Simulation summary

LAK gives Mo3 Ti5 [P4/mmm] (-1.5% [001] uniaxial strain) a DOS within ~0.2 eV of EF of 1.462 states/eV per atom.

PBEsol gives Cu1 Ge1 P1 Se1 [R3m] (+1.5% (10-10) biaxial strain) a DOS within ~0.2 eV of EF of 0.191 states/eV per atom, a Fermi velocity averaged over the Fermi surface of 4.057 10⁵ m/s, a strain energy of 3.324 meV per atom and an average in-plane normal stress (+ tensile, − compressive) of 1.754 GPa.

WC gives Fe2 Ti1 Zn1 [P4/mmm] (remark: doubtful) a DOS within ~0.2 eV of EF of 0.870 states/eV per atom, a Fermi velocity averaged over the Fermi surface of 2.000 10⁵ m/s, a degree of spin polarisation around EF of -59.95 % and a maximum local spin moment of 1.767 Bohr magnetons.

PBEsol predicts that Mo3 Ru7 [P-6m2] (fixed Ru7Co3 cell) has a DOS within ~0.2 eV of EF of 0.810 states/eV per atom.

LDA gives Mo1 Nb1 Se6 W1 [P3m1] a DOS within ~0.2 eV of EF of 0.309 states/eV per atom.

PBEsol predicts that FeNi5As [P4/mmm] (at 5 GPa) has a DOS within ~0.2 eV of EF of 0.512 states/eV per atom, a degree of spin polarisation around EF of -20.33 %, a maximum local spin moment of 2.966 Bohr magnetons, a magnetocrystalline anisotropy energy (MAE, easy axis positive) of -0.013 meV per atom, a MCA energy density (+ easy axis, − easy plane) of -0.187 MJ/m³ and an orbital contribution to the magnetic moment of the most magnetic element of 0.054 Bohr magnetons.

OFR2 predicts that PdHgCu3 [C2/c] has a DOS within ~0.2 eV of EF of 0.305 states/eV per atom.

TM gives Au3 Pd1 Sr4 [Pmm2] (-0.75% [001] uniaxial strain) (remark: doubtful) a DOS within ~0.2 eV of EF of 0.496 states/eV per atom.